Calculated properties

crystal	system	functional	remark	result
gaseous CoCl(CO)	name: carbonylchlorocobalt	ωB97M-V//ωB97X-D3(BJ)	spin-contaminated	Co 3d character of the excess-electron orbital in the relaxed anion 63 %; Co 4s character of the excess-electron orbital in the relaxed anion 34 %; RMS radius of the excess-electron orbital in the relaxed anion 1.4 angstrom
gaseous Co(SiCl3)(CO)3	name: tricarbonyl(trichlorosilyl)cobalt	ωB97M-V//ωB97X-D3(BJ)	-	Co 3d character of the excess-electron orbital in the relaxed anion 36 %; C 2p character of the excess-electron orbital in the relaxed anion 21 %; O 2p character of the excess-electron orbital in the relaxed anion 10 %; Si 3s character of the excess-electron orbital in the relaxed anion 10 %; Cl 3p character of the excess-electron orbital in the relaxed anion 6 %; Si 3p character of the excess-electron orbital in the relaxed anion 6 %
gaseous Co(SiCl3)(CO)	name: carbonyl(trichlorosilyl)cobalt	ωB97M-V//ωB97X-D3(BJ)	-	Co 3d character of the excess-electron orbital in the relaxed anion 68 %; Co 4s character of the excess-electron orbital in the relaxed anion 29 %; RMS radius of the excess-electron orbital in the relaxed anion 1.3 angstrom
gaseous CoCl2(OH)	name: dichloro(hydroxo)cobalt	ωB97M-V//ωB97X-D3(BJ)	-	Co 3d character of the excess-electron orbital in the relaxed anion 91 %; Cl 3p character of the excess-electron orbital in the relaxed anion 5 %; RMS radius of the excess-electron orbital in the relaxed anion 1.0 angstrom
gaseous CoCl(CO)2	name: dicarbonylchlorocobalt	ωB97M-V//ωB97X-D3(BJ)	spin-contaminated	Co 3d character of the excess-electron orbital in the relaxed anion 89 %; Co 4s character of the excess-electron orbital in the relaxed anion 10 %; RMS radius of the excess-electron orbital in the relaxed anion 1.0 angstrom
gaseous Co(acac)3	name: tris(acetylacetonato)cobalt	ωB97M-V//ωB97X-D3(BJ)	-	Co 3d character of the excess-electron orbital in the relaxed anion 86 %; O 2p character of the excess-electron orbital in the relaxed anion 10 %; RMS radius of the excess-electron orbital in the relaxed anion 1.2 angstrom
gaseous Co(O)H2	name: dihydridooxocobalt	ωB97M-V//ωB97X-D3(BJ)	a ground state's spin is unsure	Co 3d character of the excess-electron orbital in the relaxed anion 86 %; O 2p character of the excess-electron orbital in the relaxed anion 6 %; Co 4s character of the excess-electron orbital in the relaxed anion 5 %; RMS radius of the excess-electron orbital in the relaxed anion 1.0 angstrom
gaseous CoH(CO)2	name: dicarbonylhydridocobalt	ωB97M-V//ωB97X-D3(BJ)	-	Co 3d character of the excess-electron orbital in the relaxed anion 68 %; C 2p character of the excess-electron orbital in the relaxed anion 15 %; O 2p character of the excess-electron orbital in the relaxed anion 9 %; C 2s character of the excess-electron orbital in the relaxed anion 4 %; portion of the geometry-optimised anion's extra-electron orbital falling outside the shells occupied in the free atoms 4 %; RMS radius of the excess-electron orbital in the relaxed anion 1.4 angstrom
gaseous CoF(CO)2	name: dicarbonylfluorocobalt	ωB97M-V//ωB97X-D3(BJ)	spin-contaminated	Co 3d character of the excess-electron orbital in the relaxed anion 87 %; Co 4s character of the excess-electron orbital in the relaxed anion 11 %; RMS radius of the excess-electron orbital in the relaxed anion 1.0 angstrom
gaseous CoOF	name: fluorooxocobalt	ωB97M-V//ωB97X-D3(BJ)	-	Co 3d character of the excess-electron orbital in the relaxed anion 52 %; Co 4s character of the excess-electron orbital in the relaxed anion 39 %; O 2p character of the excess-electron orbital in the relaxed anion 8 %; RMS radius of the excess-electron orbital in the relaxed anion 1.3 angstrom
gaseous CoCl2(tmeda)	name: dichloro(tetramethylethylenediamine)cobalt	ωB97M-V//ωB97X-D3(BJ)	-	Co 3d character of the excess-electron orbital in the relaxed anion 91 %; Cl 3p character of the excess-electron orbital in the relaxed anion 5 %; RMS radius of the excess-electron orbital in the relaxed anion 1.1 angstrom
gaseous CoClBr2	name: dibromochlorocobalt	ωB97M-V//ωB97X-D3(BJ)	-	Co 3d character of the excess-electron orbital in the relaxed anion 86 %; Br 4p character of the excess-electron orbital in the relaxed anion 12 %; RMS radius of the excess-electron orbital in the relaxed anion 1.2 angstrom
gaseous CoMe2	name: dimethylcobalt	ωB97M-V//ωB97X-D3(BJ)	-	Co 3d character of the excess-electron orbital in the relaxed anion 60 %; Co 4s character of the excess-electron orbital in the relaxed anion 34 %; RMS radius of the excess-electron orbital in the relaxed anion 1.5 angstrom
gaseous Co(CO)(NO)(PH3)	name: carbonyl(nitrosyl)(phosphine)cobalt	ωB97M-V//ωB97X-D3(BJ)	spin-contaminated	Co 3d character of the excess-electron orbital in the relaxed anion 87 %; Co 4s character of the excess-electron orbital in the relaxed anion 10 %; RMS radius of the excess-electron orbital in the relaxed anion 1.0 angstrom